DFT results

When a neutral yttrium vacancy defect in YCo9Si4 (space group I4/mcm, no. 140) (under yttrium-rich conditions) is calculated with r2SCAN meta-GGA, the unrelaxed defect formation energy is 5.47 eV and the net magnetic moment change Δμ is -2.2 μ_B. When a neutral titanium vacancy defect in Heusler Co2TiAl (space group Fm-3m, no. 225) (under titanium-rich conditions) is calculated with r2SCAN meta-GGA (remark: ends as Co on Ti's site beside a vacancy of Co), the unrelaxed defect formation energy is 4.38 eV and the net magnetic moment change Δμ is 1.1 μ_B. When a neutral Sc vacancy in Sc2SiS (space group Cmcm) (site 4c at 0 0.32 0.25, Sc-rich) is calculated with r2SCAN meta-GGA, the unrelaxed defect formation energy is 2.17 eV and the net magnetic moment change Δμ is 0.0 μ_B. When a neutral lanthanum vacancy defect in LaAgAl (space group Pnma, no. 62) (under lanthanum-rich conditions) is calculated with r2SCAN meta-GGA, the unrelaxed defect formation energy is 2.95 eV and the net magnetic moment change Δμ is 0.0 μ_B. We ran r2SCAN meta-GGA on a neutral barium vacancy defect in ordered BaZr0.5Ti0.5O3 (space group Fm-3m, no. 225) (under barium-rich conditions) and found that its unrelaxed defect formation energy is 10.37 eV and its net magnetic moment change Δμ is 1.9 μ_B. When a neutral carbon vacancy defect in CeB2C2 (space group P4/mbm, no. 127) (under carbon-rich conditions) is calculated with r2SCAN meta-GGA, the unrelaxed defect formation energy is 4.00 eV and the net magnetic moment change Δμ is 0.0 μ_B. We ran r2SCAN meta-GGA on a neutral boron vacancy defect in UCrB4 (space group Pbam, no. 55) (Wyckoff site 4h, x = 0.11, y = 0.55, z = 0.5, boron-rich growth) and found that its unrelaxed defect formation energy is 2.88 eV and its net magnetic moment change Δμ is 0.1 μ_B. When a neutral cesium vacancy defect in CsMn(SCN)3 (space group P2_1/c, no. 14) (under cesium-rich conditions) is calculated with r2SCAN meta-GGA, the unrelaxed defect formation energy is 4.04 eV and the net magnetic moment change Δμ is 1 μ_B.